DFT results

Formula & Symmetry & Case & measured & Theory & Remark & Result \\
\hline
SrPb & Cmcm & - & - & DFT (PBE) & - & electronic density of states near the Fermi level (within about 0.2 eV) 0.437 states/eV per atom \\
Al2PBr & - & two-dimensional crystal & - & HSEsol & - & ionization potential 5.23 eV \\
tetragonal B2Te5(100) slab & I4/m & 4.0 Å thick & - & r2SCAN+D3(BJ)-ATM+SOC & doubtful: it includes the strain energy of another functional's geometry & surface energy 0.42 J m⁻² \\
tetragonal LaRu2P2 & I4/mmm & - & - & DFT (LDA) & - & electronic density of states near the Fermi level (within about 0.2 eV) 0.539 states/eV per atom \\
trigonal HfZrS2Se2 & P-3m1 & neutral sulfur antisite on the selenium site, relative to the pure elements, supercell of 24 atoms & - & PBE+D3(BJ) & - & E_f -0.55 eV \\
monoclinic WMoS2Se2 & Pm & two-dimensional crystal, number of layers: 1 & - & r2SCAN+D3(BJ) & doubtful & ionization potential 6.10 eV \\
ilmenite-type LiNbO3(0001) slab & R-3 & 14.2 Å thick & - & DFT (PBEsol) & - & nearest-neighbor distance averaged over all atoms 1.922 angstrom; geometric slab thickness excluding atomic radii 12.42 angstrom; shortest nearest-neighbor distance 1.881 angstrom \\
monoclinic PdTa2S2Se4 & C2/m & - & - & PBE+D3(BJ) & - & electronic density of states near the Fermi level (within about 0.2 eV) 0.195 states/eV per atom \\
rhombohedral AgCrSe2 & R3m & (0001) biaxial strain, ε_∥ = +1% & unstrained AgCrSe2 (R3m): ordered moment 2.55 μB (for Cr, powder neutron diffraction) & DFT (PBE) & - & largest atomic spin magnetic moment 2.855 μ_B \\
CoFe & - & (110) slab, t ≈ 8 Å, outermost Fe atoms replaced with Pt & - & DFT (PBE) & - & electronic density of states near the Fermi level (within about 0.2 eV) 1.017 states/eV per atom; spin polarisation near the Fermi level -66.27 %; largest atomic spin magnetic moment 2.821 μ_B \\
Pb2ZrTiO6 & I4mm & - & - & DFT (r2SCAN) & doubtful: the cell and its end members may not have kept one structure & E_mix (ref. PbTiO3 and PbZrO3, both P4mm) 7.323 meV per atom \\
trigonal Ga3Al3N5P & P3m1 & substitutional silicon on the gallium site (site 2 of 3), site fraction 1/9 & - & DFT (PBE) & - & electronic density of states near the Fermi level (within about 0.4 eV) 0.124 states/eV per atom \\
SrHfCd4Sb4 & P2/m & - & - & MACE-MPA-0 (machine-learned potential) & doubtful: it relaxed to a cell whose proportions differ from the given one's by over 8% & bulk modulus B_0 42 GPa \\
In2GaAl3Sb5As & Cm & - & - & DFT (PBEsol) & doubtful: the gap is so narrow that the bands may be inverted & hole effective mass (harmonic mean over directions) 0.073 mₑ \\
rhombohedral ordered Mg0.5Zn0.5O & R-3m & substitutional phosphorus on the oxygen site (next to 3 Mg and 3 Zn), site fraction 1/16 & - & DFT (PBE) & - & ΔE_sub 6.71 eV \\
lonsdaleite Si(0001) slab & - & H-terminated 19.1 Å slab & - & SevenNet-0 (machine-learned potential) & - & γ (relative to bulk and molecular H2) -0.062 J m⁻² \\